Calculated properties

Compound  Symmetry  Method  Formation energy [eV/atom]
rhombohedral Hg1 Mg1 Te4 Zn2  R3m, No. 160  GGA-PBEsol  -0.42